crystal & symmetry & system & method & remark & result \\
\hline
ZnCo₂Fe & Fm3̄m & - & PET-OMat-S (machine-learned potential) & without LO-TO splitting & highest zone-center phonon 258 cm-1 \\
PbSn₃O₆ & R3 & - & r2SCAN & doubtful & electron effective mass 2.79 m_e \\
YScAl2N4 & C2/m & +2.4% biaxial strain in the (010) plane, other dimensions held & r2SCAN & - & static dielectric constant 36.3 \\
In₄La₄SeS & C2/m & - & PBEsol & - & elastic Debye temperature 259.5 K \\
CuAgZnPd & P4mm & - & r2SCAN & - & resistivity at 300 K 5.2 μΩ cm \\
MoZrTi₆C₄ & R3m & - & SevenNet-l3i5 (machine-learned potential) & - & elastic constant C44 60.55 GPa; Poisson's ratio (Hill average) 0.303; longitudinal speed of sound in a polycrystal 6.282 km/s; transverse speed of sound in a polycrystal 3.341 km/s; elastic Debye temperature 464.9 K \\
OsThH₆ & R3̄m & +3% biaxial strain in the (10-10) plane & PBEsol & - & static dielectric constant 53.1 \\
VIr2Rh & P4/mmm & - & r²SCAN+SOC & - & density of states within about 0.2 eV of the Fermi level 0.492 states/eV per atom; mean Fermi velocity 5.057 10⁵ m/s \\